DFT results

triclinic NiV2F12 in P-1, 2D slab, 2L by LDA+U => net magnetic moment 0.13 μB per atom